DFT results

Q: What does DFT (r2SCAN) give for an In atom (bonded to 6 O; 3.19 Å from the defect) at interstitial H (charge +1; as a hydroxyl; nearest metals Ga at 2.5 Å, In at 2.9 Å, In at 2.9 Å, Ga at 3.0 Å and Ga at 3.2 Å) in amorphous In-Ga mixed oxide with a molar In-to-Ga ratio of 1:2 (remark: such values missed their lab check, which had only other elements; a learned potential made the glass; the structure isn't a minimum in HSE06; the sign means little, as η is near 1)?
A: The nuclear quadrupole interaction constant C_Q(¹¹⁵In) is 188 MHz and the asymmetry parameter of the nuclear quadrupole interaction is 0.93.

Task: estimate the LAK on r2SCAN geometries result for an In atom (bonded to 5 O at 2.06 to 2.29 Å) in amorphous In-Ga mixed oxide with a molar In-to-Ga ratio of 1:1 (non-defective cell, melt-quench realization 8) (remark: such values missed their lab check, which had only other elements; a learned potential made the glass).
Answer: nuclear quadrupole interaction constant C_Q(¹¹⁵In) -158 MHz

Task: estimate the r2SCAN with semicore states result for an In atom (bonded to 5 O at 2.06 to 2.15 Å) in a-In–Ga–Zn–O with cation ratio In:Ga:Zn = 3:2:1 (non-defective cell, melt-quench realization 6) (remark: such values missed their lab check, which had only other elements; a learned potential made the glass).
Answer: nuclear quadrupole interaction constant C_Q(¹¹⁵In) 219 MHz

Q: What does DFT (r2SCAN) give for an In atom (bonded to 5 O; 2.83 Å from the defect) at interstitial H (charge -1; as a hydroxyl; nearest metals In at 2.6 Å, In at 2.8 Å, In at 2.8 Å, In at 2.8 Å and In at 2.8 Å) in amorphous In-Zn oxide (In:Zn = 5:1) (remark: such values missed their lab check, which had only other elements; a learned potential made the glass; it may ionize in a larger cell; metals trap two of the electrons, and in HSE06 such forms are almost never as stable as charge +1; includes a lasting rearrangement of the glass; the sign means little, as η is near 1)?
A: The nuclear quadrupole interaction constant C_Q(¹¹⁵In) is -147 MHz and the asymmetry parameter of the nuclear quadrupole interaction is 0.95.

Q: What does r2SCAN with semicore states give for an In atom (bonded to 5 O at 2.10 to 2.19 Å) in amorphous In-Zn mixed oxide with a molar In-to-Zn ratio of 1:3 (non-defective cell, melt-quench realization 6) (remark: such values missed their lab check, which had only other elements; a learned potential made the glass)?
A: The nuclear quadrupole interaction constant C_Q(¹¹⁵In) is 175 MHz.

Q: What does LAK on r2SCAN geometries give for an In atom (neighbours O at 2.10, 2.17, 2.17 and 2.39 Å; H at 1.79 Å; nearest metal Zn at 3.02 Å; 1.79 Å from the defect) at an O vacancy with one H 2.7 Å away (charge -1; as H on metal; the missing O was bonded to 2 In and 2 Zn; the metals nearest to the vacant site are In at 1.7 Å, Zn at 1.9 Å, In at 2.0 Å, Zn at 2.7 Å and Ga at 3.6 Å) in a-In–Ga–Zn–O with cation ratio In:Ga:Zn = 5:1:6 (remark: such values missed their lab check, which had only other elements; a learned potential made the glass; it may ionize in a larger cell; metals trap two of the electrons, and in HSE06 such forms are almost never as stable as charge +1)?
A: The nuclear quadrupole interaction constant C_Q(¹¹⁵In) is -331 MHz and the asymmetry parameter of the nuclear quadrupole interaction is 0.19.

Q: What does LAK on r2SCAN geometries give for an In atom (bonded to 5 O; to 6 O without the defect; 2.17 Å from the defect) at an O vacancy (charge 0; the missing O was bonded to 3 In; nearest metals In at 2.1 Å, In at 2.2 Å, In at 2.8 Å, In at 3.6 Å and In at 3.6 Å) in a-In–Ga–Zn–O with cation ratio In:Ga:Zn = 10:1:1 (remark: such values missed their lab check, which had only other elements; a learned potential made the glass; it may ionize in a larger cell; includes a lasting rearrangement of the glass)?
A: The nuclear quadrupole interaction constant C_Q(¹¹⁵In) is 247 MHz.

Task: estimate the r2SCAN with semicore states result for an In atom (bonded to 6 O at 2.07 to 2.26 Å) in amorphous In-Ga oxide (In:Ga = 2:1) (defect-free, quenched sample 7) (remark: such values missed their lab check, which had only other elements; a learned potential made the glass; the sign means little, as η is near 1).
Answer: nuclear quadrupole interaction constant C_Q(¹¹⁵In) 163 MHz